cubic AuLa₄Te₃ (Pm3̄m, no. 221) | r2SCAN+rVV10 | density 7.16 g/cm³ | energy above competing phases 59 meV/atom | cohesive energy 5.07 eV/atom | states at Fermi level 1.18 per eV per atom
L21 InAu₂Pr | r2SCAN meta-GGA (remark: 4f levels left out) | theoretical band gap 0.00 eV
(112)-oriented tetragonal Pt₆MnSc surface (P4/mmm, no. 123) | r2SCAN meta-GGA | surface energy 1.83 J/m²
tetragonal AgPdTh₄ (I422, no. 97) | r2SCAN meta-GGA | shear modulus 23 GPa | Young's modulus 62 GPa
monoclinic Ga₂Sr₃As₄ (C2/c, no. 15) | r2SCAN+rVV10 | density 4.85 g/cm³ | energy above competing phases -8 meV/atom | cohesive energy 3.74 eV/atom; vs observed: density = 4.847 g/cm³ (single crystal, 200 K, calculated from X-ray cell)
rhombohedral CdSbO₃ (R3, no. 146) | a fit to the RPA's screening (on r2SCAN's bands) | inverse range of the screening 1.39 Å⁻¹
CrB-type GaSc | r2SCAN+rVV10 (remark: the magnetic order is undecided) | magnetic moment 0.10 μB per atom
ZrMoO4 (P2/c), (110) surface | r2SCAN meta-GGA | surface energy 1.20 J/m²
(100)-oriented antiperovskite CuNi₃N surface | r2SCAN meta-GGA | surface energy 1.70 J/m²
(010)-oriented monoclinic Ni₇Nb₂ surface (C2/m, no. 12), spin polarization neglected | r2SCAN meta-GGA | work function 4.47 eV
chromium aluminum carbide MAX phase (P6₃/mmc, no. 194), spin polarization neglected | r2SCAN meta-GGA | density 5.45 g/cm³ | cohesive energy 4.61 eV/atom | states at Fermi level 0.673 per eV per atom; vs observed: Cr2AlC (P63/mmc): density = 5.17 g/cm³ (polycrystal, dense hot-pressed sample)
triclinic MoSi₈As₇S₈ (P1, no. 1) | r2SCAN+rVV10 | density 3.46 g/cm³ | energy above competing phases 208 meV/atom | cohesive energy 4.02 eV/atom